Computed values

GGA-PBEsol run on rhombohedral Ca2Pd3Sn2 [R3m] finished: elastic constant C33 = 102.5 GPa, elastic constant C44 = 34.17 GPa, Poisson's ratio (Hill average) = 0.332
GGA-PBEsol run on tetragonal Ta4Nb4Mo [I4/mmm] finished: elastic constant C33 = 305.1 GPa, elastic constant C44 = 37.91 GPa, Poisson's ratio (Hill average) = 0.386, longitudinal speed of sound in a polycrystal = 4.606 km/s, transverse speed of sound in a polycrystal = 1.987 km/s, elastic Debye temperature = 258.5 K
GGA-PBEsol run on Nb2WSi2 [P4/mbm] finished: elastic constant C33 = 310.5 GPa, elastic constant C44 = 156.9 GPa, Poisson's ratio (Hill average) = 0.258, longitudinal speed of sound in a polycrystal = 6.549 km/s, transverse speed of sound in a polycrystal = 3.743 km/s, elastic Debye temperature = 501.3 K
GGA-PBEsol run on Hf2Pt3Pd [P4mm] finished: elastic constant C33 = 318.3 GPa, elastic constant C44 = 73.74 GPa, Poisson's ratio (Hill average) = 0.396